crystal, space group, theory, heat of formation [eV/atom]
Cs2Co3Se4, Ibam, r2SCAN meta-GGA, -0.75
PtBe5, F-43m, r2SCAN meta-GGA, -0.48
CsFeSi2O6, P1, r2SCAN+U, -2.61
Mg2RuCd, Fm-3m, r2SCAN+rVV10, 0.03
Ni5V2O10F2, P1, r2SCAN+rVV10, -1.84
KCoO2, Pca21, r2SCAN+U, -1.40
Na4CuMn5O10, P-1, r2SCAN meta-GGA, -1.92
HfVO3(AsO4), R3, r2SCAN meta-GGA, -2.49